First-principles data

Q: What does r2SCAN+rVV10 give for rhombohedral In5Cl9 (01-12) on a trigonal Sm2O2S (01-11) substrate?
A: The work of separation is 0.49 J/m², the shortest distance across is 2.10 Å and the interface dipole is 0.73 eV.

Q: What does r2SCAN with HSE06 band edges give for HfH2 deposited on c-BN (001) (remark: this method failed its lab check)?
A: The electron barrier is 3.09 eV and the hole barrier is 2.69 eV.

Task: estimate the r2SCAN+rVV10 result for rhombohedral CrGeTe3 (0001) on a cubic Cs2PtCl6 (111) substrate.
Answer: work of separation 0.20 J/m², shortest distance across 3.77 Å and interface dipole 0.29 eV

Q: What does r2SCAN+rVV10 give for the Ag (111)/V-terminated SrVO3 (001) (cubic perovskite structure) interface?
A: The work of separation is 0.93 J/m², the work of adhesion (at most twice the metal's surface energy) is 0.93 J/m², the contact angle is 104 degrees and the spacing is 2.50 Å.